First-principles data

| Crystal | Space group | System | Theory | Remark | Result |
|---|---|---|---|---|---|
| CuBiMo2O8 | P1, no. 1 | neutral Bi_Mo (5-fold site), 36-atom cell | DFT-PBEsol | - | M_tot per cell 1 μ_B; highest spin moment of any atom 0.435 μ_B |
| Rb2NaMnH6 | P-3m1 | neutral Rb vacancy, 60-atom cell | TASK | - | M_tot per cell 23 μ_B |
| Tl2VF6 | Fm-3m, no. 225 | neutral Tl_V, 36-atom cell | HSEsol | - | M_tot per cell 2 μ_B; highest spin moment of any atom 0.609 μ_B |
| rocksaline MgMoN2 | - | Sr_Mo, 1 in 8 | DFT-r2SCAN | doubtful | M_tot per cell 2.319 μ_B; highest spin moment of any atom 0.516 μ_B |
| LiCaMgSiN3 | C2/m, no. 12 | C_N (4-fold site), 1 in 12 | TM | - | M_tot per cell 1 μ_B; highest spin moment of any atom 0.281 μ_B |
| B3 beryllium telluride | - | Pt_Be, 1 in 16 | DFT-r2SCAN | - | M_tot per cell 1.999 μ_B; highest spin moment of any atom 0.628 μ_B |
| Cd2SnSe4 | I-4, no. 82 | Cr_Sn, 1 in 5 | DFT-PBEsol | - | M_tot per cell 2 μ_B; highest spin moment of any atom 1.942 μ_B |
| beta-B3Si | - | Fe_Si (site 1 of 2), 1 in 8 | DFT-r2SCAN | - | M_tot per cell 2 μ_B; highest spin moment of any atom 2.508 μ_B |